Task: estimate the Boltzmann transport at a constant relaxation time (r2SCAN's bands fitted to HSE06's, with spin-orbit coupling) result for BaCdTe₂ [Pnma] (temperature: 300, bands: hse06, doping: 19).
Answer: p-type Seebeck coefficient S (10¹⁹ cm⁻³, 300 K, CRTA) 260 μV K⁻¹, conductivity mass of holes (p = 10¹⁹ cm⁻³, T = 300 K) 0.61 mₑ, complexity factor at 300 K under 10¹⁹ cm⁻³ hole doping 1.3, maximum p-type power factor at 300 K (τ = 10 fs) 4.2 μW/(cm K²), maximum p-type power factor along the best axis at 300 K (τ = 10 fs) 9.4 μW/(cm K²) and peak σS² along the most favourable axis relative to σS² along the least favourable axis at equal p-type doping (300 K) 7.9

Task: estimate the Boltzmann transport at a constant relaxation time (r2SCAN's bands fitted to HSE06's, with spin-orbit coupling) result for BeICl [C2/c] (temperature: 300, bands: hse06, doping: 19).
Answer: p-type Seebeck coefficient S (10¹⁹ cm⁻³, 300 K, CRTA) 318 μV K⁻¹, conductivity mass of holes (p = 10¹⁹ cm⁻³, T = 300 K) 1.18 mₑ, complexity factor at 300 K under 10¹⁹ cm⁻³ hole doping 1.0, maximum p-type power factor at 300 K (τ = 10 fs) 5.6 μW/(cm K²), maximum p-type power factor along the best axis at 300 K (τ = 10 fs) 8.9 μW/(cm K²) and peak σS² along the most favourable axis relative to σS² along the least favourable axis at equal p-type doping (300 K) 1000

Task: estimate the Boltzmann transport at a constant relaxation time (r2SCAN's bands fitted to HSE06's, with spin-orbit coupling) result for Pd2ICl3 [P1] (temperature: 300, bands: hse06, doping: 19).
Answer: p-type Seebeck coefficient S (10¹⁹ cm⁻³, 300 K, CRTA) 365 μV K⁻¹, conductivity mass of holes (p = 10¹⁹ cm⁻³, T = 300 K) 1.33 mₑ, complexity factor at 300 K under 10¹⁹ cm⁻³ hole doping 1.5, maximum p-type power factor at 300 K (τ = 10 fs) 7.0 μW/(cm K²), maximum p-type power factor along the best axis at 300 K (τ = 10 fs) 14.6 μW/(cm K²) and peak σS² along the most favourable axis relative to σS² along the least favourable axis at equal p-type doping (300 K) 10.7